Computed values

Within GGA-PBEsol, random substitution of aluminum by chlorine in CuAl2 (space group I4/mcm) (9% of Al sites, equivalent to 6.2 per 100 total lattice sites) (remark: the lattice partly rebuilt itself on relaxing) is found to have a shortest Cl–Cl distance of 2.88 angstrom, a d_min(Cl–Cu) of 2.27 angstrom, a d_min(Cl–Al) of 2.23 angstrom, a shortest Cu–Cu distance of 2.38 angstrom, a d_min(Cu–Al) of 2.37 angstrom and a shortest Al–Al distance of 2.56 angstrom.
Random substitution of iridium by chlorine in IrAl (space group Pm-3m) (12% of Ir sites, equivalent to 6.1 per 100 total lattice sites) was studied in GGA-PBEsol (remark: many defects may have changed form on relaxing; not fully relaxed), where its shortest Cl–Cl distance equals 2.60 angstrom, its d_min(Cl–Ir) equals 2.37 angstrom, its d_min(Cl–Al) equals 2.19 angstrom, its shortest Ir–Ir distance equals 2.82 angstrom, its d_min(Ir–Al) equals 2.41 angstrom and its shortest Al–Al distance equals 2.62 angstrom.